Calculated properties

crystal; symmetry; system; functional; remark; result
anti-Th3P4-type Nd₄Sb₃; -; -; r²SCAN+rVV10; -; bulk modulus 67 GPa
LaRu₄B₄ (lanthanum ruthenium boride); P4₂/n; (100)-oriented surface; r2SCAN; -; surface energy 2.21 J/m²
O₉S₂Zn₃; P2₁/m; -; r2SCAN; -; "density 3.89 g/cm³; energy above competing phases 6 meV/atom; cohesive energy 4.13 eV/atom"
BiSe₂ (bismuth selenide); C2/m; element: Bi; r²SCAN, with a core hole; -; "mean Bi 4f7/2 binding energy with a core hole 157.65 eV; range of the Bi 4f7/2 binding energies over the sites 0.00 eV"
SrNi2Ir3; P6/mmm; (21-32) surface, no spin; r2SCAN; -; surface energy 1.99 J/m²
Li-Sr-Pd compound Li₅Sr₂Pd₅; Pmmm; Sᵢ; r2SCAN; with one Pd atom pushed out of its site, with the framework broken; binding energy of one added S atom 1.89 eV
GdSbTe₃; R3m; -; r²SCAN+rVV10; -; "barrier to sliding 3.67 meV/Å²; barrier to sliding, at the harder gap if there are two 3.67 meV/Å²"
Ag₆O₈SeSi; I4₁/amd; -; r2SCAN; -; "density 6.55 g/cm³; energy above competing phases -6 meV/atom; cohesive energy 3.82 eV/atom"
Cs2AgNbS4; Fddd; -; an optimally tuned hybrid (PBE-based, with a spin-orbit correction); -; theoretical excess of the least direct gap over the band gap, by the optimally tuned hybrid 0.09 eV
PrMn₂Ge₂ (praseodymium manganese germanide); I4/mmm; -; r2SCAN; -; "density 6.83 g/cm³; energy above competing phases -120 meV/atom; states at Fermi level 0.44 per eV per atom"
Zn2SeS; P-4m2; neutral Se vacancy, Se-rich; HSE06; -; formation energy 3.82 eV
Gd2MoO6; C2/c; -; r²SCAN+U; -; bulk modulus 120 GPa